Simulation summary

At the r2SCAN0 level, Ca2AgAu3Si2S8 (P2) shows a calculated band gap of 2.76 eV.
At the DFT (PBEsol) level, In substituting for Sn (next to 2 Ge and 2 Sn) in SnGe₃ (P1̄, No. 2) (site fraction 1/8) shows a lattice constant a of 4.114 Å, a lattice constant b of 7.238 Å, a lattice constant c of 14.53 Å, a mean distance from the doped site to its 4 nearest neighbours of 2.686 Å and a change in volume per atom of -0.382 %.
According to r2SCAN+SOC, In substituting for Mg in MgPt₂Al (I4/mmm, No. 139) (site fraction 1/8) has a density of states within about 0.4 eV of the Fermi level of 0.313 states/eV per atom.
At the PET-OMat-S (machine-learned potential) level, CsKIn3 (I4/mmm) shows a volume of 40.8 Å³/atom.
At the DFT (PBEsol) level, a neutral Pd vacancy in LaPdGaN (P4/nmm) (32-atom cell, from the pure elements) shows a formation energy of 2.01 eV.
At the r2SCAN meta-GGA level, barium thioaluminate (Cccm, No. 66) shows a bulk modulus of 36 GPa.
According to HSE06 hybrid DFT, BaIr₂In₅(010) (Immm, No. 71) (11.8 Å thin film) has a density of states within about 0.2 eV of the Fermi level of 0.450 states/eV per atom.
According to r2SCAN+SOC, Lu substituting for Sc in ScNi2Al2 (P4/nmm) (1 in 8) (remark: doubtful: it includes the strain energy of another functional's geometry) has a substitution energy of -0.19 eV.
At the DFT (PBEsol) level, HfNiZn₁₁ (P1̄, No. 2) shows a density of states within about 0.4 eV of the Fermi level of 0.316 states/eV per atom.
At the HSE06 hybrid DFT level, In2GaTe2Se (I4mm) shows a density of states within about 0.4 eV of the Fermi level of 0.385 states/eV per atom.
According to r2SCAN meta-GGA, Au₅Cu₆Zn(001) (Immm, No. 71) (17.7 Å thin film) has a mean distance to the nearest neighbour of 2.633 Å, a distance between the film's outermost nuclei of 15.86 Å and a shortest distance between two atoms of 2.572 Å.
At the DFT (PBEsol) level, a neutral As vacancy in K3BiAs6Se12 (P-3) (44-atom cell, from the pure elements) shows a formation energy of 1.50 eV.